Calculated properties

Task: estimate the r2SCAN+U result for CrZrSnO6 (space group P42nm).
Answer: enthalpy of formation -2.52 eV per atom

Q: What does DFT (r2SCAN) give for the Ti-Fe-Co compound Ti4FeCo5 (space group #123)?
A: The stiffness coefficient c11 is 283 GPa, the stiffness coefficient c12 is 108 GPa, the stiffness coefficient c13 is 109 GPa, the stiffness coefficient c33 is 288 GPa, the stiffness coefficient c44 is 101 GPa and the stiffness coefficient c66 is 105 GPa.

Q: What does r2SCAN+rVV10 give for C30H28B2N2O4 (space group P-1)?
A: The mean Bader charge on carbon atoms is 0.08 e, the mean Bader charge on hydrogen atoms is 0.05 e, the mean Bader charge on boron atoms is 2.29 e, the mean Bader charge on oxygen atoms is -1.36 e and the mean Bader charge on nitrogen atoms is -1.46 e.

Q: What does r2SCAN+rVV10 give for the platinum rhodium sulfide PtRhS4 (space group #12)?
A: The calculated bandgap is 0.00 eV.